Simulation summary

| crystal | symmetry | functional | density of states within about 0.4 eV of the Fermi level [states/eV per atom] |
|---|---|---|---|
| PtSnNb2S8 | Pm, monoclinic | mBEEF | 0.311 |